First-principles data

1. Cs2SiS3 (space group C2/m), neutral Si vacancy, 36-atom cell: PBEsol+D3(BJ) net spin moment of the cell 2 μB, largest spin moment on one atom 0.775 μB
2. rhombohedral Cd7 S1 Te6 (space group R3m), Al atom occupying a Cd lattice site (site 5 of 7), on 1 of 21 sublattice sites: hybrid DFT (HSE06) (remark: doubtful) net spin moment of the cell 0.000 μB, largest spin moment on one atom 0.000 μB
3. orthorhombic Ag1 Nb1 O7 Se2 (space group Cmcm), Sb atom occupying a Se lattice site, on 1 of 8 sublattice sites: rVV10 net spin moment of the cell 1 μB, largest spin moment on one atom 0.226 μB
4. monoclinic Ge5 Si8 Sn1 (space group Cm), neutral Ge-site vacancy (next to 3 Ge and 1 Si), calculated in a cell of 42 atoms: SCAN (remark: doubtful: the moment doesn't fit the electron count, so bands are partly filled on this k-mesh) net spin moment of the cell 1.167 μB, largest spin moment on one atom 0.190 μB
5. Ag2ZnSiO4 (space group Pc), Cr substituting for Si, 1 in 4: r²SCAN+rVV10 net spin moment of the cell 1.965 μB, largest spin moment on one atom 1.581 μB
6. rhombohedral Co1 Cu1 F6 (space group R-3), Ni atom occupying a Co lattice site, on 1 of 4 sublattice sites: DFT (r2SCAN) (remark: doubtful) net spin moment of the cell 5.436 μB, largest spin moment on one atom 3.077 μB
7. BiAlO3 (space group P4mm), Ti substituting for Al, 1 in 8: GAM (remark: doubtful: the moment doesn't fit the electron count, so bands are partly filled on this k-mesh) net spin moment of the cell 0.703 μB, largest spin moment on one atom 0.594 μB
8. orthorhombic Mg2 O4 Si1 (space group Cmc21), Co atom occupying a Mg lattice site (4-fold site), on 1 of 12 sublattice sites: DFT-PBEsol net spin moment of the cell 3 μB, largest spin moment on one atom 2.491 μB
9. Ca2SiS4 (space group Fddd), Y substituting for Ca, 1 in 8: DFT (LDA) (remark: doubtful) net spin moment of the cell 0.082 μB, largest spin moment on one atom 0.036 μB
10. rhombohedral Cu3 Mn3 Se8 (space group R-3m), neutral antisite Mn on the Cu sublattice (4-fold site), calculated in a cell of 28 atoms: hybrid DFT (HSE06) net spin moment of the cell 22 μB, largest spin moment on one atom 4.265 μB
11. 2H-CuAlO2 (space group P63/mmc), Zr substituting for Cu, 1 in 8: optB88-vdW (remark: doubtful: the moment doesn't fit the electron count, so bands are partly filled on this k-mesh) net spin moment of the cell 1.22 μB, largest spin moment on one atom 0.549 μB
12. RuC4O4 (space group Ibam), B substituting for C (site 1 of 2), 1 in 16: PBE0 (remark: doubtful) net spin moment of the cell 0.000 μB, largest spin moment on one atom 0.000 μB
13. VAl4O7 (space group Cmcm), Ti substituting for V, 1 in 4: DFT-PBEsol net spin moment of the cell 10.97 μB, largest spin moment on one atom 2.298 μB
14. monoclinic Nb1 Te4 (space group C2/c), Co atom occupying a Nb lattice site, on 1 of 6 sublattice sites: DFT-PBEsol (remark: doubtful: the moment doesn't fit the electron count, so bands are partly filled on this k-mesh) net spin moment of the cell 3.056 μB, largest spin moment on one atom 1.760 μB
15. Li2HfTeO6 (space group R3), neutral Hf vacancy, 70-atom cell: DFT-PBEsol net spin moment of the cell 4 μB, largest spin moment on one atom 0.493 μB
16. BaZrO3 (space group I4/mcm), Re substituting for Zr, 1 in 6: DFT-PBEsol (remark: doubtful: the moment doesn't fit the electron count, so bands are partly filled on this k-mesh) net spin moment of the cell 2.875 μB, largest spin moment on one atom 1.411 μB
17. orthorhombic As5 Ga7 Sb2 (space group Imm2), neutral As-site vacancy (site 1 of 3), calculated in a cell of 28 atoms: hybrid DFT (HSE06) (remark: doubtful) net spin moment of the cell 0.250 μB, largest spin moment on one atom 0.032 μB
18. orthorhombic B2 K1 O6 Ta1 (space group Pmn21), neutral K-site vacancy, calculated in a cell of 40 atoms: DFT (r2SCAN) net spin moment of the cell 1 μB, largest spin moment on one atom 0.139 μB
19. YAB (YAl3B4O12), Zn atom occupying an Al lattice site, on 1 of 6 sublattice sites: DFT (r2SCAN) net spin moment of the cell 1 μB, largest spin moment on one atom 0.131 μB
20. monoclinic Ca1 Fe1 O5 Sb1 (space group C2/c), neutral Xe at an interstitial site, calculated in a cell of 32 atoms: DFT (r2SCAN) net spin moment of the cell 0.000 μB, largest spin moment on one atom 3.881 μB
21. rhombohedral Al1 In2 N4 Sc1 (space group R3m), Zn atom occupying an Al lattice site, on 1 of 4 sublattice sites: DFT-PBEsol net spin moment of the cell 0.925 μB, largest spin moment on one atom 0.128 μB
22. triclinic Ca4 N4 Ti1 (space group P-1), Bi atom occupying a Ti lattice site, on 1 of 4 sublattice sites: optB88-vdW net spin moment of the cell 1 μB, largest spin moment on one atom 0.355 μB
23. hexagonal K1 Li1 S1 (space group P63/mmc), Bi atom occupying a S lattice site, on 1 of 8 sublattice sites: r²SCAN+D4 net spin moment of the cell 1 μB, largest spin moment on one atom 0.332 μB
24. rhombohedral Al2 Se6 Zn3 (space group R3), Bi atom occupying a Se lattice site (site 1 of 4), on 1 of 24 sublattice sites: DFT (LDA) (remark: doubtful) net spin moment of the cell 0.237 μB, largest spin moment on one atom 0.091 μB
25. orthorhombic KNbO3, Ru atom occupying a Nb lattice site, on 1 of 8 sublattice sites: r²SCAN+D3(BJ)-ATM net spin moment of the cell 3 μB, largest spin moment on one atom 1.559 μB
26. hexagonal Al1 Co1 S7 Y3 (space group P63), neutral Y-site vacancy, calculated in a cell of 24 atoms: DFT-PBEsol (remark: doubtful: the moment doesn't fit the electron count, so bands are partly filled on this k-mesh) net spin moment of the cell 0.517 μB, largest spin moment on one atom 0.137 μB
27. trigonal Ga1 In5 S2 Se4 (space group P3m1), Cl atom occupying a S lattice site (site 2 of 2), on 1 of 6 sublattice sites: r²SCAN+D4 (remark: doubtful) net spin moment of the cell 0.375 μB, largest spin moment on one atom 0.028 μB
28. orthorhombic Mg2 Te7 Zn5 (space group Imm2), neutral Mg-site vacancy, calculated in a cell of 28 atoms: r²SCAN+D3(BJ)-ATM (remark: doubtful) net spin moment of the cell 0.148 μB, largest spin moment on one atom 0.050 μB
29. monoclinic O7 Si2 Sr1 V1 (space group P21/m), In atom occupying a vanadium lattice site, on 1 of 4 sublattice sites: r²SCAN+rVV10 net spin moment of the cell 2 μB, largest spin moment on one atom 0.560 μB
30. β-SnTe, Fe atom occupying a Sn lattice site, on 1 of 16 sublattice sites: DFT-PBEsol net spin moment of the cell 4 μB, largest spin moment on one atom 3.175 μB
31. rhombohedral K1 O8 S2 V1 (space group R-3), neutral S-site vacancy, calculated in a cell of 36 atoms: DFT (r2SCAN) (remark: doubtful: the moment doesn't fit the electron count, so bands are partly filled on this k-mesh) net spin moment of the cell 3.034 μB, largest spin moment on one atom 1.446 μB
32. Ga2Al3As4Sb (space group Imm2), neutral Al vacancy (site 3 of 3), 30-atom cell: DFT-PBEsol (remark: doubtful) net spin moment of the cell 0.211 μB, largest spin moment on one atom 0.031 μB